Crystal  Symmetry  Method  Result
GaAlAs2  P-4m2  r2SCAN+rVV10  density 4.53 g/cm³; energy above competing phases 2 meV/atom; cohesive energy 3.75 eV/atom
KYS2  R-3m  DFT (r2SCAN)  electronic permittivity 4.45
RhTe  P63/mmc  DFT (PBEsol)  formation energy -0.32 eV per atom
Ba2NiCu  P6_3/mmc  DFT (r2SCAN)  formation energy 0.01 eV per atom
lithium metathiogermanate  C2/m  DFT (r2SCAN)  theoretical least direct gap 1.45 eV
IrP2  Pa-3  DFT (r2SCAN)  highest vibration at Γ, without the longitudinal shift 460 cm⁻¹; lowest optical vibration 45 cm⁻¹; root-mean-square frequency of the vibrations 255 cm⁻¹
Rb4K6Tl5Cl15  C2/m  hybrid DFT (HSE06)  theoretical least direct gap 4.82 eV; theoretical band gap with spin-orbit coupling 4.15 eV
TaI2ClF6  C2/c  DFT (r2SCAN)  magnetic moment 0.00 μB per atom